First-principles data

Calculations on TmLu3Al8 (space group R3m) with DFT-r2SCAN (remark: 4f levels left out) yield a calculated band gap of 0.0 eV.
Calculations on NaInGeSe<sub>4</sub> (space group P1, triclinic) with DFT-HSE06 yield a calculated band gap of 1.9 eV.